Calculated properties

Ba$_2$YScS$_5$ (space group Cmc2$_1$, no. 36)
functional: r²SCAN and r²SCAN+rVV10
electronic permittivity: 5.44
ionic permittivity: 9.04
refractive index: 2.33
birefringence: 0.110
reflectance below the gap: 0.160
electronic polarisability: 33.3 Å³ per formula unit

Cu$_2$MgO$_4$ (space group I4$_1$/a, no. 88)
functional: hybrid DFT (HSE06)
electronic permittivity: 7.12
refractive index: 2.67
birefringence: 0.593
reflectance below the gap: 0.207
electronic polarisability: 10.7 Å³ per formula unit

NaEr(SO$_4$)$_2$ (space group P2$_1$/m, no. 11)
functional: hybrid DFT (HSE06)
electronic permittivity: 2.52
refractive index: 1.59
birefringence: 0.059
reflectance below the gap: 0.052
electronic polarisability: 12.1 Å³ per formula unit

YI$_3$ (yttrium triiodide) (space group R-3, no. 148)
functional: hybrid DFT (HSE06)
electronic permittivity: 4.02
refractive index: 2.00
birefringence: 0.092
reflectance below the gap: 0.112
electronic polarisability: 20.2 Å³ per formula unit

LaMgCuP$_2$ (space group P3m1, no. 156)
functional: DFT (r2SCAN)
electronic permittivity: 12.0
ionic permittivity: 8.09
refractive index: 3.47
birefringence: 0.037
reflectance below the gap: 0.305
electronic polarisability: 19.4 Å³ per formula unit

CuMgInTe3 (space group Cm)
functional: r²SCAN and r²SCAN+rVV10
electronic permittivity: 8.46
ionic permittivity: 2.27
refractive index: 2.91
birefringence: 0.050
reflectance below the gap: 0.238
electronic polarisability: 31.7 Å³ per formula unit

DyGaO$_3$ (dysprosium orthogallate) (space group Pnma, no. 62)
functional: hybrid DFT (HSE06)
electronic permittivity: 4.03
refractive index: 2.01
birefringence: 0.029
reflectance below the gap: 0.112
electronic polarisability: 6.56 Å³ per formula unit

Mg3Hf2TiN6 (space group C2/m)
functional: DFT (r2SCAN)
remark: has imaginary modes
electronic permittivity: 8.15
refractive index: 2.85
birefringence: 0.528
reflectance below the gap: 0.231
electronic polarisability: 21.7 Å³ per formula unit
highest polar longitudinal frequency: 709 cm-1